First-principles data

Calculations on the point defect V_Cu[0] (site 1 of 3) in Au3Cu5 (Cmmm, #65) (Cu-rich case, periodic cell with 32 atoms) with DFT-HSE06 (remark: doubtful: it includes the strain energy of another functional's geometry) yield a defect formation energy of 0.94 eV. With DFT (LDA), we obtain for a neutral Ir vacancy in Ti2Fe2IrRhAl2 (P-4m2) (32-atom cell, from the pure elements) (remark: doubtful: it includes the strain energy of another functional's geometry) a defect formation energy of 3.74 eV. Calculations on a neutral Zr vacancy (8-fold site) in LaZr2NbO8 (C2) (24-atom cell, from the pure elements) with DFT-HSE06 (remark: doubtful: it includes the strain energy of another functional's geometry) yield a defect formation energy of 14.25 eV. With DFT-HSE06, we obtain for a neutral Ir-on-Ca antisite in Sr2Ca6IrPd (Fm-3m) (40-atom cell, from the pure elements) (remark: doubtful: it includes the strain energy of another functional's geometry) a defect formation energy of 0.46 eV. Calculations on the point defect V_S[0] (next to 1 Hg, 1 Mg and 2 Zn) in Mg2Hg2ZnS5 (Cm, #8) (30-atom simulation cell, with respect to the elemental phases) with DFT-PBEsol yield a defect formation energy of 2.29 eV. With DFT (LDA), we obtain for the point defect B_i[0] in PuOsB4 (Cmmm, #65) (24-atom simulation cell, with respect to the elemental phases) (remark: not the ground state; doubtful: it includes the strain energy of another functional's geometry) a defect formation energy of 3.40 eV. With r2SCAN+D3(BJ)-ATM, we obtain for the point defect Sb_i[0] in La2Pd4BiSb3 (P-4m2, #115) (30-atom simulation cell, with respect to the elemental phases) a defect formation energy of 1.98 eV. With DFT (LDA), we obtain for the point defect Bi_La[0] in Rb2LaBiS4 (P2/m, #10) (32-atom simulation cell, with respect to the elemental phases) (remark: doubtful: it includes the strain energy of another functional's geometry) a defect formation energy of 4.51 eV. With DFT-PBEsol, we obtain for the point defect Cu_Pt[0] (site 1 of 4) in Pt9CuZn2 (P4/mmm, #123) (48-atom simulation cell, with respect to the elemental phases) a defect formation energy of 0.22 eV. Calculations on the point defect V_K[0] in KCuH2 (I-42d, #122) (32-atom simulation cell, with respect to the elemental phases) with DFT-r2SCAN yield a defect formation energy of 1.40 eV. With DFT (LDA), we obtain for a neutral Nb vacancy in Cs2NbBr2I4 (I4/mmm) (36-atom cell, from the pure elements) (remark: doubtful: it includes the strain energy of another functional's geometry) a defect formation energy of 3.82 eV. With DFT-PBEsol, we obtain for the point defect Zn_Pd[0] in SrPd2Zn (C2/m, #12) (36-atom simulation cell, with respect to the elemental phases) a defect formation energy of 0.72 eV. Calculations on the point defect Y_i[0] in YGaAl2 (P4/mmm, #123) (32-atom simulation cell, with respect to the elemental phases) with PET-OMat-S (machine-learned potential) yield a defect formation energy of 0.78 eV. With PET-OMat-S (machine-learned potential), we obtain for a neutral Cl vacancy (6-fold site) in Cs3CdCl5 (I4/mcm) (36-atom cell, from the pure elements) a defect formation energy of 3.29 eV. Calculations on the point defect V_Nb[0] in KSrNb2O6F (Immm, #71) (44-atom simulation cell, with respect to the elemental phases) with r2SCAN+rVV10 yield a defect formation energy of 13.74 eV. With DFT-r2SCAN, we obtain for a neutral Pb vacancy in PbRu2ZrO6 (R3) (40-atom cell, from the pure elements) a defect formation energy of 0.96 eV. With mBEEF, we obtain for the point defect B_i[0] in Ca2AgN (Cmcm, #63) (32-atom simulation cell, with respect to the elemental phases) (remark: doubtful: it includes the strain energy of another functional's geometry) a defect formation energy of 0.55 eV. Calculations on the point defect V_In[0] (site 2 of 3) in In3Ga4Sb7 (P1, #1) (28-atom simulation cell, with respect to the elemental phases) with rev-vdW-DF2 (remark: doubtful: it includes the strain energy of another functional's geometry) yield a defect formation energy of 1.60 eV. Calculations on a neutral N vacancy (site 2 of 4) in TaNb2N3 (Imm2) (24-atom cell, from the pure elements) with optB88-vdW (remark: doubtful: it includes the strain energy of another functional's geometry) yield a defect formation energy of 5.04 eV. With mBEEF, we obtain for the point defect V_Ge[0] (site 4 of 4) in ordered Sn0.2Ge0.8 (C2/m, #12) (Sn-rich case, periodic cell with 30 atoms) (remark: doubtful: it includes the strain energy of another functional's geometry) a defect formation energy of 2.94 eV. Calculations on a neutral Sb-on-Co antisite in Co4SnSb12 (Im-3) (34-atom cell, from the pure elements) with r2SCAN+rVV10 (remark: doubtful) yield a defect formation energy of 3.07 eV. Calculations on the point defect V_La[0] (site 2 of 3) in La4Sb3O4 (C2, #5) (33-atom simulation cell, with respect to the elemental phases) with DFT-r2SCAN (remark: doubtful: it includes the strain energy of another functional's geometry) yield a defect formation energy of 6.76 eV. With DFT-HSE06, we obtain for a neutral C interstitial in Ir3Cu (C2/m) (36-atom cell, Ir-rich) (remark: doubtful: it includes the strain energy of another functional's geometry) a defect formation energy of 1.48 eV. With DFT-HSE06, we obtain for the point defect Ag_Y[0] (site 2 of 3) in CaY3Ag4 (P4/mmm, #123) (32-atom simulation cell, with respect to the elemental phases) (remark: doubtful: it includes the strain energy of another functional's geometry) a defect formation energy of 0.84 eV.